DFT results

AbA-BcB-CbC-BcB-stacked 4-layer WS2 (stacking notation starts at the bottom, capitals mark anions) was studied in optB86b-vdW (remark: not checked against measurements), where its distance between neighboring atomic planes at the interface of layers 1 and 2 from the bottom equals 3.066 Å, its distance between neighboring atomic planes at the interface of layers 2 and 3 from the bottom equals 3.071 Å and its distance between neighboring atomic planes at the interface of layers 3 and 4 from the bottom equals 3.074 Å. Within r2SCAN+rVV10, a stack of α-In2Se3 (fourfold side down), α-In2Se3 (fourfold side up) and α-In2Se3 (fourfold side down) (bottom to top) in AbBcA BaCcB CaAbC stacking (stacking notation starts at the bottom, capitals mark anions) (remark: not checked against measurements) is found to have a distance between neighboring atomic planes at the interface of layers 1 and 2 from the bottom of 3.067 Å and a distance between neighboring atomic planes at the interface of layers 2 and 3 from the bottom of 3.131 Å.